| compound | symmetry | case | method | remark | result | expt. |
|---|---|---|---|---|---|---|
| LiZnScO3 | Pnma | - | r2SCAN+rVV10 | - | theoretical density 4.69 g/cc; decomposition energy ΔEd (compound minus competing phases) 45 meV per atom; cohesive energy Ec 5.37 eV/atom | - |
| GeTa2V7S18 | P-3m1 | - | DFT (r2SCAN) | - | theoretical density 3.94 g/cc; decomposition energy ΔEd (compound minus competing phases) 61 meV per atom; cohesive energy Ec 4.81 eV/atom; density of states at the Fermi level 0.35 per eV per atom | - |
| (001) HfZr2Ni2 surface | C2/m | no spin | DFT (r2SCAN) | - | work function 3.77 eV | - |
| Na2SiO3 | Cmc21 | interstitial H | the study of a defect (r2SCAN, against HSE06's band edges) | - | ΔEf of the defect at midgap under optimal growth conditions for its formation 1.43 eV | - |
| LaYCu6Ga4Rh4O24 | P2/m | - | DFT (r2SCAN) | - | elastic shear modulus 101 GPa; elastic modulus 264 GPa | - |
| Mn2O3 | Pbcn | - | DFT (r2SCAN) | - | magnetic moment per atom 0.00 Bohr magnetons per atom | - |
| Ce8Pt2ZrO20 | C2/m | - | DFT (r2SCAN) | - | magnetic moment per atom 0.00 Bohr magnetons per atom | - |
| Rh3Bi4 | C2/m | (10-1) surface | DFT (r2SCAN) | - | surface energy per unit area 0.67 J m-2 | - |
| LiLa3N | Pm-3m | - | r2SCAN+rVV10 | - | theoretical density 5.34 g/cc; cohesive energy Ec 4.39 eV/atom; density of states at the Fermi level 1.091 per eV per atom | - |
| LiAlC | R-3m | - | DFT (r2SCAN) | - | formation energy -0.23 eV/atom | - |
| (010) orthorhombic SiSe2 surface | - | - | r2SCAN+rVV10 | - | surface energy per unit area 0.13 J m-2 | - |
| (21-30) AcAt3 surface | P63/m | - | r2SCAN+rVV10 | perhaps lowered by a distortion | surface energy per unit area 0.19 J m-2 | - |
| Pb2Sc4HfO12 | P1 | - | DFT (r2SCAN) | - | cell volume per atom 12.2 Å³/atom | - |
| ScBO3 | Pnma | - | hybrid DFT (HSE06) | - | computed VBM–CBM gap 5.99 eV | - |
| Ca4HfN4 | P-1 | neutral N vacancy, N-rich | DFT (r2SCAN) | - | formation energy 2.98 eV | - |
| FeRh2S4 | Fd-3m | - | hybrid DFT (HSE06) | - | computed VBM–CBM gap 1.44 eV | - |
| Ti2MoTc2 | R-3m | - | DFT (r2SCAN) | - | formation energy -0.35 eV/atom | - |
| GaTi36O18 | P3m1 | - | DFT (LDA) | - | formation energy -2.03 eV/atom | - |
| fluorite-type CoSi2 | Fm-3m | - | DFT-PBEsol | - | formation energy -0.58 eV/atom | formation enthalpy -99 kJ/mol (298 K) |
| Li2Ta5Ru3Ir3Al2Sn3 | Imm2 | - | DFT (r2SCAN) | - | formation energy -0.59 eV/atom | - |
| HgAlSiO4(OH) | Pnma | - | DFT (r2SCAN) | - | electronic dielectric permittivity εel (r2SCAN meta-GGA) 3.64 | - |
| Pa2Ni9P | R3m | - | DFT (r2SCAN) | - | cell volume per atom 13.0 Å³/atom | - |
| (001) Ti7Rh10Ga3 surface | Cm | - | RPBE | on the first side of (001), nearest to Ti | Ea(H2(g) dissociative adsorption, RPBE) 0.15 eV | - |
| NaBa2Th2Os6Si6 | I4/mmm | - | DFT (r2SCAN) | - | computed VBM–CBM gap 0.00 eV | - |
| CuAlSi2P4 | I-4 | - | r2SCAN+rVV10 | - | formation energy -0.40 eV/atom | - |
| FeCo2Ni2 | P-4m2 | - | DFT (r2SCAN) | - | incompressibility 210 GPa | - |
| La4Ir11 | P-3m1 | - | revTPSS | - | theoretical density 16.15 g/cc; density of states at the Fermi level 0.79 per eV per atom | - |
| HfTaB4 | R3m | - | DFT (r2SCAN) | - | elastic shear modulus 240 GPa; elastic modulus 559 GPa | - |
| Si4O7S2 | P1 | - | DFT (r2SCAN) | - | magnetic moment per atom 0.00 Bohr magnetons per atom | - |
| ZrTiN2 | R-3m | - | DFT-PBEsol | - | magnetic moment per atom 0.00 Bohr magnetons per atom | - |
| Ga4Al2O9 | P-3c1 | - | hybrid DFT (HSE06) | - | computed VBM–CBM gap 5.59 eV | - |
| Ti4Au4N3 | P-6m2 | (0001) surface | DFT (r2SCAN) | - | surface energy per unit area 0.90 J m-2 | - |